First-principles data

In3AlP4 (#121) (under biaxial strain of -1.6% in the (100) plane) was studied in DFT (PBEsol) (remark: doubtful), where its average high-frequency dielectric constant equals 10.20 and its mean long-wavelength refractive index equals 3.194.
MoSeTe (#160) (biaxially strained by +3% in the (0001) plane, cell otherwise fixed) was studied in DFT-LDA, where its calculated minimum direct band gap equals 1.056 eV.
Within evGW0@r2SCAN, anti-Ruddlesden-Popper Ca4Sb2O (#139) is found to have a calculated band gap Eg of 2.13 eV.
Within rSCAN, Hg2Mg2STe2Se (#38) (cell parameters taken from Cd2Mg2STe2Se) is found to have a calculated minimum direct band gap of 0.747 eV.
Within DFT-LDA, InGa3Al2Sb6 (#25) is found to have an atomic volume of 29.1 Å³/atom.
Al5P3Sb2 (#44) was studied in DFT (PBEsol), where its atomic volume equals 23.5 Å³/atom.
Hg5SSe4 (#82) (cell parameters taken from Cd5SSe4) was studied in HSE06 hybrid DFT, where its calculated band gap Eg equals 0.00 eV.
RuPtAl2 (P4/mmm) was studied in optB88-vdW (remark: doubtful: it includes the strain energy of another functional's geometry), where its E_mix (ref. RuAl and PtAl, both Pm-3m) equals -135.7 meV per atom.